DFT results

Within r²SCAN+rVV10, a surface O atom (bonded to 3 Al; 3.0 Å below the adsorbate-free surface's top heavy atom) beside reacted SiMe3Cl (split into C3H9Si (on O) and Cl (with no bond to the surface)) on Al2O3 (amorphous, 7.2 surface OH per nm²) (adsorbed at an areal density of 0.90/nm²) (remark: one small patch, and a learned potential made the glass; the surface is metastable, as it has a lower form; other products may be lower) is found to have a shortest O-Al bond distance of 1.74 angstrom and an O-Al bond length (max) of 1.87 angstrom.